tetragonal Cd3AlO4 (I-42m); r2SCAN; r2SCAN square-wire resistivity ρ (w = 8 nm, T = 300 K, any SOC correction included): 74.4 micro-ohm cm; r2SCAN Drude scattering time τ of electrons at room temperature, including any SOC correction: 9.5 fs; Ziman resistivity ρ_e-ph at T = 77 K (r²SCAN plus SOC correction, if any): 7.31 micro-ohm cm; Drude plasma frequency from r2SCAN, SOC-corrected where applicable: 3.57 eV; phonon-limited TCR at room temperature (r2SCAN, including any SOC correction): 0.375 % per K; resistivity anisotropy ρ_max/ρ_min (r2SCAN, with any spin-orbit correction): 1.13
Zr2GaN (P63/mmc); r2SCAN; r2SCAN square-wire resistivity ρ (w = 8 nm, T = 300 K, any SOC correction included): 44.5 micro-ohm cm; r2SCAN Drude scattering time τ of electrons at room temperature, including any SOC correction: 10.2 fs; phonon-limited electrical resistivity at 77 K from the Ziman formula: 4.54 micro-ohm cm; Drude plasma frequency from r2SCAN, SOC-corrected where applicable: 4.04 eV; phonon-limited TCR at room temperature (r2SCAN, including any SOC correction): 0.378 % per K; resistivity anisotropy ρ_max/ρ_min (r2SCAN, with any spin-orbit correction): 1.18
tetragonal La3Ni2Si2N3 (I4/mmm); r2SCAN; r2SCAN square-wire resistivity ρ (w = 8 nm, T = 300 K, any SOC correction included): 35.6 micro-ohm cm; r2SCAN Drude scattering time τ of electrons at room temperature, including any SOC correction: 13.7 fs; phonon-limited electrical resistivity at 77 K from the Ziman formula: 2.72 micro-ohm cm; Drude plasma frequency from r2SCAN, SOC-corrected where applicable: 3.63 eV; phonon-limited TCR at room temperature (r2SCAN, including any SOC correction): 0.410 % per K; resistivity anisotropy ρ_max/ρ_min (r2SCAN, with any spin-orbit correction): 6.03
orthorhombic Y2Mg3In3 (Pmmm); r2SCAN; r2SCAN square-wire resistivity ρ (w = 8 nm, T = 300 K, any SOC correction included): 36.2 micro-ohm cm; r2SCAN Drude scattering time τ of electrons at room temperature, including any SOC correction: 14.7 fs; Ziman resistivity ρ_e-ph at T = 77 K (r²SCAN plus SOC correction, if any): 3.10 micro-ohm cm; Drude plasma frequency from r2SCAN, SOC-corrected where applicable: 4.39 eV; relative temperature coefficient of the electron-phonon resistivity, d(ln ρ)/dT, at room temperature: 0.354 % per K; resistivity anisotropy ρ_max/ρ_min (r2SCAN, with any spin-orbit correction): 1.08
trigonal ScNb2C3 (P-3m1), spin-orbit: if heavy; r2SCAN; r2SCAN square-wire resistivity ρ (w = 8 nm, T = 300 K, any SOC correction included): 45.5 micro-ohm cm
tetragonal V3Mo5 (P4/mmm); r2SCAN; r2SCAN square-wire resistivity ρ (w = 8 nm, T = 300 K, any SOC correction included): 15.6 micro-ohm cm; Drude relaxation time at room temperature: 16.6 fs; Ziman resistivity ρ_e-ph at T = 77 K (r²SCAN plus SOC correction, if any): 0.54 micro-ohm cm; ħω_p (r²SCAN): 7.14 eV; phonon-limited TCR at room temperature (r2SCAN, including any SOC correction): 0.394 % per K; resistivity anisotropy ρ_max/ρ_min (r2SCAN, with any spin-orbit correction): 1.19
B2 ZrRu (Pm-3m), spin-orbit: if heavy; r2SCAN; r2SCAN square-wire resistivity ρ (w = 8 nm, T = 300 K, any SOC correction included): 30.5 micro-ohm cm
triclinic Li4Cu2Ag3 (P-1); r2SCAN; r2SCAN square-wire resistivity ρ (w = 8 nm, T = 300 K, any SOC correction included): 22.0 micro-ohm cm; Drude relaxation time at room temperature: 13.6 fs; Ziman resistivity ρ_e-ph at T = 77 K (r²SCAN plus SOC correction, if any): 1.41 micro-ohm cm; ħω_p (r²SCAN): 6.44 eV; phonon-limited TCR at room temperature (r2SCAN, including any SOC correction): 0.372 % per K; resistivity anisotropy ρ_max/ρ_min (r2SCAN, with any spin-orbit correction): 1.56
La2PSe (R-3m); r2SCAN; r2SCAN square-wire resistivity ρ (w = 8 nm, T = 300 K, any SOC correction included): 44.3 micro-ohm cm; r2SCAN Drude scattering time τ of electrons at room temperature, including any SOC correction: 14.4 fs; Ziman resistivity ρ_e-ph at T = 77 K (r²SCAN plus SOC correction, if any): 3.42 micro-ohm cm; Drude plasma frequency from r2SCAN, SOC-corrected where applicable: 4.01 eV; phonon-limited TCR at room temperature (r2SCAN, including any SOC correction): 0.361 % per K; resistivity anisotropy ρ_max/ρ_min (r2SCAN, with any spin-orbit correction): 1.19
orthorhombic Ti3GaN (Cmcm); r2SCAN; r2SCAN square-wire resistivity ρ (w = 8 nm, T = 300 K, any SOC correction included): 20.6 micro-ohm cm; r2SCAN Drude scattering time τ of electrons at room temperature, including any SOC correction: 11.7 fs; phonon-limited electrical resistivity at 77 K from the Ziman formula: 2.72 micro-ohm cm; Drude plasma frequency from r2SCAN, SOC-corrected where applicable: 3.73 eV; phonon-limited TCR at room temperature (r2SCAN, including any SOC correction): 0.410 % per K; resistivity anisotropy ρ_max/ρ_min (r2SCAN, with any spin-orbit correction): 6.72
rhombohedral Ca4Mg3In (R-3m); r2SCAN; r2SCAN square-wire resistivity ρ (w = 8 nm, T = 300 K, any SOC correction included): 36.1 micro-ohm cm; r2SCAN Drude scattering time τ of electrons at room temperature, including any SOC correction: 11.5 fs; phonon-limited electrical resistivity at 77 K from the Ziman formula: 3.43 micro-ohm cm; Drude plasma frequency from r2SCAN, SOC-corrected where applicable: 4.79 eV; phonon-limited TCR at room temperature (r2SCAN, including any SOC correction): 0.353 % per K; resistivity anisotropy ρ_max/ρ_min (r2SCAN, with any spin-orbit correction): 1.05
rhombohedral Y4InSe3 (R-3m), spin-orbit: if heavy; r2SCAN; r2SCAN square-wire resistivity ρ (w = 8 nm, T = 300 K, any SOC correction included): 86.1 micro-ohm cm
ZrGe (Pnma); r2SCAN; r2SCAN square-wire resistivity ρ (w = 8 nm, T = 300 K, any SOC correction included): 69.9 micro-ohm cm; r2SCAN Drude scattering time τ of electrons at room temperature, including any SOC correction: 32.1 fs; Ziman resistivity ρ_e-ph at T = 77 K (r²SCAN plus SOC correction, if any): 3.69 micro-ohm cm; ħω_p (r²SCAN): 2.37 eV; phonon-limited TCR at room temperature (r2SCAN, including any SOC correction): 0.370 % per K; resistivity anisotropy ρ_max/ρ_min (r2SCAN, with any spin-orbit correction): 1.14
LaNiGe2 (Cmcm); r2SCAN; r2SCAN square-wire resistivity ρ (w = 8 nm, T = 300 K, any SOC correction included): 34.9 micro-ohm cm; r2SCAN Drude scattering time τ of electrons at room temperature, including any SOC correction: 10.5 fs; Ziman resistivity ρ_e-ph at T = 77 K (r²SCAN plus SOC correction, if any): 4.28 micro-ohm cm; Drude plasma frequency from r2SCAN, SOC-corrected where applicable: 4.28 eV; phonon-limited TCR at room temperature (r2SCAN, including any SOC correction): 0.356 % per K; resistivity anisotropy ρ_max/ρ_min (r2SCAN, with any spin-orbit correction): 2.08
tetragonal Sc4TiN5 (I4/mmm); r2SCAN; r2SCAN square-wire resistivity ρ (w = 8 nm, T = 300 K, any SOC correction included): 51.5 micro-ohm cm; r2SCAN Drude scattering time τ of electrons at room temperature, including any SOC correction: 12.5 fs; Ziman resistivity ρ_e-ph at T = 77 K (r²SCAN plus SOC correction, if any): 2.53 micro-ohm cm; Drude plasma frequency from r2SCAN, SOC-corrected where applicable: 3.57 eV; phonon-limited TCR at room temperature (r2SCAN, including any SOC correction): 0.444 % per K; electrical resistivity anisotropy ratio (max/min): 2.06
orthorhombic V3B4 (Immm); r2SCAN; r2SCAN square-wire resistivity ρ (w = 8 nm, T = 300 K, any SOC correction included): 18.4 micro-ohm cm; r2SCAN Drude scattering time τ of electrons at room temperature, including any SOC correction: 19.4 fs; Ziman resistivity ρ_e-ph at T = 77 K (r²SCAN plus SOC correction, if any): 0.37 micro-ohm cm; Drude plasma frequency from r2SCAN, SOC-corrected where applicable: 4.97 eV; phonon-limited TCR at room temperature (r2SCAN, including any SOC correction): 0.493 % per K; electrical resistivity anisotropy ratio (max/min): 1.31
tetragonal Y8Ge5As (I-4); r2SCAN; r2SCAN square-wire resistivity ρ (w = 8 nm, T = 300 K, any SOC correction included): 263.5 micro-ohm cm; Drude relaxation time at room temperature: 8.6 fs; Ziman resistivity ρ_e-ph at T = 77 K (r²SCAN plus SOC correction, if any): 38.44 micro-ohm cm; ħω_p (r²SCAN): 1.59 eV; phonon-limited TCR at room temperature (r2SCAN, including any SOC correction): 0.355 % per K; resistivity anisotropy ρ_max/ρ_min (r2SCAN, with any spin-orbit correction): 1.04
hexagonal Sc3Ni2Zn3 (P-62m); r2SCAN; r2SCAN square-wire resistivity ρ (w = 8 nm, T = 300 K, any SOC correction included): 36.5 micro-ohm cm; r2SCAN Drude scattering time τ of electrons at room temperature, including any SOC correction: 7.2 fs; Ziman resistivity ρ_e-ph at T = 77 K (r²SCAN plus SOC correction, if any): 8.03 micro-ohm cm; Drude plasma frequency from r2SCAN, SOC-corrected where applicable: 3.76 eV; relative temperature coefficient of the electron-phonon resistivity, d(ln ρ)/dT, at room temperature: 0.359 % per K; resistivity anisotropy ρ_max/ρ_min (r2SCAN, with any spin-orbit correction): 2.09
monoclinic Ba3LaO4 (C2/m); r2SCAN; r2SCAN square-wire resistivity ρ (w = 8 nm, T = 300 K, any SOC correction included): 58.9 micro-ohm cm; r2SCAN Drude scattering time τ of electrons at room temperature, including any SOC correction: 11.9 fs; Ziman resistivity ρ_e-ph at T = 77 K (r²SCAN plus SOC correction, if any): 4.10 micro-ohm cm; Drude plasma frequency from r2SCAN, SOC-corrected where applicable: 3.52 eV; relative temperature coefficient of the electron-phonon resistivity, d(ln ρ)/dT, at room temperature: 0.385 % per K; resistivity anisotropy ρ_max/ρ_min (r2SCAN, with any spin-orbit correction): 1.19
Ti3AlO (Cmcm); r2SCAN; r2SCAN square-wire resistivity ρ (w = 8 nm, T = 300 K, any SOC correction included): 33.5 micro-ohm cm; r2SCAN Drude scattering time τ of electrons at room temperature, including any SOC correction: 10.9 fs; Ziman resistivity ρ_e-ph at T = 77 K (r²SCAN plus SOC correction, if any): 4.82 micro-ohm cm; Drude plasma frequency from r2SCAN, SOC-corrected where applicable: 3.02 eV; relative temperature coefficient of the electron-phonon resistivity, d(ln ρ)/dT, at room temperature: 0.401 % per K; resistivity anisotropy ρ_max/ρ_min (r2SCAN, with any spin-orbit correction): 3.87
tetragonal BaAgO2 (P4/mmm); r2SCAN; r2SCAN square-wire resistivity ρ (w = 8 nm, T = 300 K, any SOC correction included): 23.1 micro-ohm cm; r2SCAN Drude scattering time τ of electrons at room temperature, including any SOC correction: 11.5 fs; Ziman resistivity ρ_e-ph at T = 77 K (r²SCAN plus SOC correction, if any): 1.32 micro-ohm cm; Drude plasma frequency from r2SCAN, SOC-corrected where applicable: 4.26 eV; phonon-limited TCR at room temperature (r2SCAN, including any SOC correction): 0.446 % per K; electrical resistivity anisotropy ratio (max/min): 113.23
tetragonal Nb2B (I4/m); r2SCAN; r2SCAN square-wire resistivity ρ (w = 8 nm, T = 300 K, any SOC correction included): 32.5 micro-ohm cm; r2SCAN Drude scattering time τ of electrons at room temperature, including any SOC correction: 9.5 fs; Ziman resistivity ρ_e-ph at T = 77 K (r²SCAN plus SOC correction, if any): 3.04 micro-ohm cm; Drude plasma frequency from r2SCAN, SOC-corrected where applicable: 4.22 eV; phonon-limited TCR at room temperature (r2SCAN, including any SOC correction): 0.398 % per K; resistivity anisotropy ρ_max/ρ_min (r2SCAN, with any spin-orbit correction): 1.39
Ti3SiO (Cmcm); r2SCAN; r2SCAN square-wire resistivity ρ (w = 8 nm, T = 300 K, any SOC correction included): 35.8 micro-ohm cm; r2SCAN Drude scattering time τ of electrons at room temperature, including any SOC correction: 17.3 fs; Ziman resistivity ρ_e-ph at T = 77 K (r²SCAN plus SOC correction, if any): 2.30 micro-ohm cm; Drude plasma frequency from r2SCAN, SOC-corrected where applicable: 3.07 eV; phonon-limited TCR at room temperature (r2SCAN, including any SOC correction): 0.425 % per K; resistivity anisotropy ρ_max/ρ_min (r2SCAN, with any spin-orbit correction): 2.64
cubic NiGaGe (F-43m); r2SCAN; r2SCAN square-wire resistivity ρ (w = 8 nm, T = 300 K, any SOC correction included): 17.8 micro-ohm cm; r2SCAN Drude scattering time τ of electrons at room temperature, including any SOC correction: 9.3 fs; Ziman resistivity ρ_e-ph at T = 77 K (r²SCAN plus SOC correction, if any): 1.51 micro-ohm cm; Drude plasma frequency from r2SCAN, SOC-corrected where applicable: 7.40 eV; phonon-limited TCR at room temperature (r2SCAN, including any SOC correction): 0.362 % per K; resistivity anisotropy ρ_max/ρ_min (r2SCAN, with any spin-orbit correction): 1.00
tetragonal Y2MgSi2 (P4/mbm); r2SCAN; r2SCAN square-wire resistivity ρ (w = 8 nm, T = 300 K, any SOC correction included): 38.6 micro-ohm cm; r2SCAN Drude scattering time τ of electrons at room temperature, including any SOC correction: 19.4 fs; Ziman resistivity ρ_e-ph at T = 77 K (r²SCAN plus SOC correction, if any): 3.66 micro-ohm cm; Drude plasma frequency from r2SCAN, SOC-corrected where applicable: 2.74 eV; relative temperature coefficient of the electron-phonon resistivity, d(ln ρ)/dT, at room temperature: 0.388 % per K; resistivity anisotropy ρ_max/ρ_min (r2SCAN, with any spin-orbit correction): 1.73
monoclinic Nb2As3 (C2/m), spin-orbit: if heavy; r2SCAN; r2SCAN square-wire resistivity ρ (w = 8 nm, T = 300 K, any SOC correction included): 81.4 micro-ohm cm